DFT results

We ran transition-state theory on rev-vdW-DF2//r2SCAN+rVV10 on the reaction O-H* + Ru(acac)3 → O-Ru(acac)2* + Hacac (Ru(acac)3 = tris(acetylacetonato)ruthenium) at a full inhibitor layer of acetic acid (bound by AcOH + OH* → C2H3O2* + H2O; 3.4 per nm²) on amorphous SiO2 with 4.1 OH per nm² (1.45 nm² cell, gas at 10 Pa) (remark: not checked against measurements; an unconfirmed saddle; one patch of a glass that a learned potential made; the slab has a lower form; with estimated vibrations) and found that its log10(k_−1/s⁻¹) for the reverse step at 250 °C is 7.7 and its log10 of the reaction probability per impingement at T = 250 °C is -23.1. We ran transition-state theory on r2SCAN+rVV10 on the reaction C4H11OSi* → CH3* + C3H8OSi* at a full inhibitor layer of methoxytrimethylsilane (bound by SiMe3(OMe) → SiC4H11O* + ½ H2; 2.7 per nm²) on pristine W(110) (1.48 nm² of surface per supercell) (remark: this method missed its lab check on layers' densities and losses; a product that is written as adsorbed lies loose; other bonds change too; some of the layer's molecules broke further as it was packed; the products may lie far above their lowest places) and found that its log10(k_−1/s⁻¹) for the reverse step at 250 °C is 5.4. We ran transition-state theory on r2SCAN+rVV10 on the reaction MoCl5 → MoCl4* + Cl* at a full inhibitor layer of acetylacetone (enol) (bound by Hacac + OH* → C5H7O2* + H2O; 2.8 per nm²) on native cobalt oxide, modelled as wurtzite CoO(0001) with 5.7 bridging OH/nm² (1.40 nm² surface unit cell, gas-phase pressure of 10 Pa) (remark: not checked against measurements; a higher saddle may lie on the way; from a constrained structure, not a true saddle; its electronic state is in doubt; other bonds change too; with estimated vibrations) and found that its log10(k_−1/s⁻¹) for the reverse step at 400 °C is 9.8. We ran transition-state theory on r2SCAN+rVV10 on the reaction O-H* + RuO4 → O-RuO3(OH)* on amorphous Si2N2O substrate exposing 1.7 NH2, 3.4 OH and 3.4 NH sites per square nanometer (1.18 nm² surface unit cell, gas-phase pressure of 10 Pa) (remark: this method missed its lab check on sticking probabilities; its edge-sharing tetrahedra may be unusually reactive; one patch of a glass that a learned potential made; the slab has a lower form) and found that its log10(k_−1/s⁻¹) for the reverse step at 250 °C is 10.7. We ran transition-state theory on r2SCAN+rVV10 on the reaction MoO2Cl2 → MoO2Cl* + Cl* at a full inhibitor layer of aniline (bound by aniline → C6H6N* + ½ H2; 2.0 per nm²) on bare Co(0001) (1.47 nm² cell, gas at 10 Pa) (remark: not checked against measurements; a higher saddle may lie on the way; from a constrained structure, not a true saddle; the inhibitors move aside, over an unknown barrier; with estimated vibrations) and found that its log10(k_−1/s⁻¹) for the reverse step at 400 °C is 11.2 and its log10 of the site-normalized forward reaction rate in s⁻¹ at 400 °C, treating the reaction as irreversible is 4.2. We ran transition-state theory on ωB97M-V//r2SCAN+rVV10 on the reaction O-H* + WOCl4 → O-WOCl3* + HCl on amorphous Al2O3 film surface with an areal OH density of 7.2/nm² (1.11 nm² surface unit cell, gas-phase pressure of 10 Pa) (remark: r2SCAN+rVV10 missed its lab check on sticking probabilities; a higher saddle may lie on the way; one patch of a glass that a learned potential made; other bonds change too; the slab has a lower form) and found that its log10(k_−1/s⁻¹) for the reverse step at 250 °C is 6.4 and its log10 of the reaction probability per impingement at T = 250 °C is 0.0. When the reaction N-H* + Mo(NMe2)4 → N-Mo(NMe2)3* + HNMe2 (Mo(NMe2)4 = tetrakis(dimethylamido)molybdenum) on amorphous Si3N4 with 4.3×10¹⁴ cm⁻² NH2 and 4.3×10¹⁴ cm⁻² NH (1.16 nm² surface unit cell, gas-phase pressure of 10 Pa) is calculated with transition-state theory on rev-vdW-DF2//r2SCAN+rVV10 (remark: this method missed its lab check on sticking probabilities; a structure isn't fully relaxed; its edge-sharing tetrahedra may be unusually reactive; one patch of a glass that a learned potential made; the slab has a lower form), the log10(k_−1/s⁻¹) for the reverse step at 250 °C is 12.5. When the reaction O-H* + HfCpCl3 → O-Hf(C5H5)Cl2* + HCl (HfCpCl3 = trichloro(cyclopentadienyl)hafnium) on amorphous Ta2O5 film surface with an areal OH density of 4.7/nm² (1.27 nm² surface unit cell, gas-phase pressure of 10 Pa) is calculated with transition-state theory on ωB97M-V//r2SCAN+rVV10 (remark: r2SCAN+rVV10 missed its lab check on sticking probabilities; one patch of a glass that a learned potential made; other bonds change too; the slab has a lower form; with estimated vibrations), the log10(k_−1/s⁻¹) for the reverse step at 250 °C is 9.4 and the log10 of the reaction probability per impingement at T = 250 °C is 0.0. We ran transition-state theory on optB88-vdW//r2SCAN+rVV10 on the reaction MoCp2H2 → C10H11Mo* + H* (by C-H scission; MoCp2H2 = bis(cyclopentadienyl)dihydridomolybdenum) at a full inhibitor layer of acetylacetone (enol) (bound by Hacac → C5H7O2* + ½ H2; 3.3 per nm²) on bare Mo(110) (1.54 nm² cell, gas at 10 Pa) (remark: not checked against measurements; a higher saddle may lie on the way; a product has no bond to the surface, and might desorb; with estimated vibrations) and found that its log10(k_−1/s⁻¹) for the reverse step at 250 °C is -5.7. We ran transition-state theory on optB88-vdW//r2SCAN+rVV10 on the reaction O-H* + Ru(chd)(CO)3 → O-Ru(CO)3(chd·H)* (Ru(chd)(CO)3 = tricarbonyl(1,3-cyclohexadiene)ruthenium) on amorphous MoO3 with 4.1 OH/nm² (model of the native oxide on Mo) (1.46 nm² surface unit cell, gas-phase pressure of 10 Pa) (remark: r2SCAN+rVV10 missed its lab check on sticking probabilities; one patch of a glass that a learned potential made; with estimated vibrations) and found that its log10(k_−1/s⁻¹) for the reverse step at 250 °C is 2.9. We ran transition-state theory on ωB97M-V//r2SCAN+rVV10 on the reaction O-H* + WCl5 → O-WCl4* + HCl on amorphous HfO2 with 6.7 OH per nm² (1.19 nm² cell, gas at 10 Pa) (remark: r2SCAN+rVV10 missed its lab check on sticking probabilities; a higher saddle may lie on the way; one patch of a glass that a learned potential made; other bonds change too; the saddle may be that of another motion; with estimated vibrations) and found that its log10(k_−1/s⁻¹) for the reverse step at 250 °C is 12.5 and its log10 of the reaction probability per impingement at T = 250 °C is 0.0. We ran transition-state theory on rev-vdW-DF2//r2SCAN+rVV10 on the reaction Ru(tmm)(CO)3 → Ru(tmm)(CO)2* + CO* (Ru(tmm)(CO)3 = tricarbonyl(trimethylenemethane)ruthenium) at a full inhibitor layer of trimethoxy(propyl)silane (bound by Si(nPr)(OMe)3 → SiC6H15O3* + ½ H2; 1.9 per nm²), less one molecule per cell, on pristine Ru(0001) (1.57 nm² surface unit cell, gas-phase pressure of 10 Pa) (remark: not checked against measurements; other bonds change too; with estimated vibrations) and found that its log10(k_−1/s⁻¹) for the reverse step at 250 °C is 11.6 and its log10 of the reaction probability per impingement at T = 250 °C is 0.0. We ran transition-state theory on rev-vdW-DF2//r2SCAN+rVV10 on the reaction MoO2Br2 → MoO2Br2* (between the inhibitors) at a full inhibitor layer of aniline (bound by aniline → C6H6N* + ½ H2; 4.5 per nm²) on TiN (100), bare (1.78 nm² surface unit cell, gas-phase pressure of 10 Pa) (remark: not checked against measurements; from a constrained structure, not a true saddle; the top may be a constrained point on the way into the layer; with estimated vibrations) and found that its log10(k_−1/s⁻¹) for the reverse step at 400 °C is -6.3 and its log10 of the reaction probability per impingement at T = 400 °C is -11.0. When the reaction [C4H10O3P]* + HfCp(NMe2)3 → NMe2* + [C4H10O3P]Hf(C5H5)(NMe2)2* (HfCp(NMe2)3 = (cyclopentadienyl)tris(dimethylamido)hafnium) at a full inhibitor layer of butylphosphonic acid (bound by BuPO3H2 → PC4H10O3* + ½ H2; 5.4 per nm²) on pristine Cu(111) (1.48 nm² surface unit cell, gas-phase pressure of 10 Pa) is calculated with transition-state theory on r2SCAN+rVV10 (remark: not checked against measurements; a higher saddle may lie on the way; a product has no bond to the surface, and might desorb; a surface atom is drawn up, over an unknown barrier; an inhibitor lifts off the surface, over an unknown barrier; from a constrained structure, not a true saddle; the true top may be higher; with estimated vibrations), the log10(k_−1/s⁻¹) for the reverse step at 250 °C is 11.8. When the reaction [C4H9S]* + MoO2Cl2 → Cl* + [C4H9S]MoO2Cl at a full inhibitor layer of butanethiol (bound by BuSH + OH* → C4H9S* + H2O; 4.1 per nm²), less one molecule per cell, on amorphous WO3 with 4.1 OH per nm² (a model of tungsten's native oxide) (1.46 nm² cell, gas at 10 Pa) is calculated with transition-state theory on optB88-vdW//r2SCAN+rVV10 (remark: not checked against measurements; from a constrained structure, not a true saddle; in the adsorbed product the ligand only bridges to the surface; one patch of a glass that a learned potential made; other bonds change too; with estimated vibrations), the log10(k_−1/s⁻¹) for the reverse step at 400 °C is 10.3. When the reaction RuCp2 → C10H9Ru* + H* (by C-H scission; RuCp2 = bis(cyclopentadienyl)ruthenium) on pristine Pt(111) (1.07 nm² surface unit cell, gas-phase pressure of 10 Pa) is calculated with transition-state theory on rev-vdW-DF2//r2SCAN+rVV10 (remark: this method missed its lab check on sticking probabilities; a higher saddle may lie on the way; its electronic state is in doubt; with estimated vibrations), the log10(k_−1/s⁻¹) for the reverse step at 250 °C is 8.4 and the log10 of the reaction probability per impingement at T = 250 °C is 0.0.